First-principles data

Compound, Space group, measured, Functional, Remark, Result
ZnSnTeO6, P312, -, PBE, -, net magnetization 0.0 μ_B/atom
LiGeBr3, P1, -, r2SCAN+rVV10, -, average volume per atom 27 Å3/atom
GaAu, Pnma, -, r2SCAN, -, mean absorption cross section per unit volume of a small sphere in water at wavelengths from 700 to 1350 nm 2.9 μm² per μm³; mean absorption cross section per unit volume of a small sphere in water at wavelengths from 400 to 700 nm 9.2 μm² per μm³
AlTh2, I4/mcm, -, r2SCAN, -, minimum plasma frequency over all directions 3.48 eV; ħω_p (largest principal component) 4.83 eV; root-mean-square band velocity at E_F 4.13 10⁵ m/s; product of bulk resistivity and electron mean free path 13.9 10⁻¹⁶ Ω m²; ρ_0λ along the optimal transport axis 9.6 10⁻¹⁶ Ω m²; highest ρλ among the transport axes 17.9 10⁻¹⁶ Ω m²
Sr2BaGeBr2, P-3m1, -, "r2SCAN+rVV10 with independent particles and HSE06's gap, where absorption reaches 1 per μm", "by direct transitions alone, 0.16 eV above the indirect gap", optical absorption edge taken at α = 1 μm⁻¹ 1.02 eV
Ba2ZnBi2, Ibam, -, "a learned potential, quasi-harmonic to first order, on a structure that the potential relaxed and DFT didn't", -, "α_c (300 K, MLIP) 16.8 ppm/K"
YAcBr6, P-6, -, r2SCAN+rVV10, -, theoretical density 5.37 g/cm^3; energy relative to competing phases 44 meV/atom; cohesive energy of the solid 4.35 eV/atom
ZnGeAs2, Pna2_1, "ZnGeAs2 (chalcopyrite, I-42d): band gap 1.15 eV (at Γ)", HSE06, -, computed smallest direct gap 1.18 eV
LaAgAu2In4, P4/mmm, -, r2SCAN, -, average volume per atom 24 Å3/atom
SnPdCa, Pnma, -, r2SCAN, -, theoretical density 6.48 g/cm^3; energy relative to competing phases -45 meV/atom; cohesive energy of the solid 3.99 eV/atom; N(E_F) 0.37 per eV per atom
BeTiO3, R3c, -, DD-r2SCANH, -, DD-r²SCANH E_g(min. direct) − E_g(fundamental) 0.08 eV
WB2O6, C2/c, -, r2SCAN, -, theoretical density 4.50 g/cm^3; energy relative to competing phases 41 meV/atom; cohesive energy of the solid 6.55 eV/atom